Compound  Space group  System  Theory  Result
Mn₂NbAl  Fm-3m  (331) surface plane  DFT-r2SCAN  work function φ 3.9 eV
ZnInHfN₃  Pm  -  DFT-r2SCAN  ρ_calc 8.37 g/cc; ΔE vs. competing phases 64 meV/atom; atomization energy per atom 4.85 eV/atom; density of states at the Fermi level 0.07 per eV per atom
Bi₃CuO₆  P2/m  -  r2SCAN+U+rVV10  average volume per atom 14 Å³/atom
Mn₃PdGa₈  P4/mmm  -  DFT-r2SCAN  magnetic moment per atom 0.1 Bohr magnetons per atom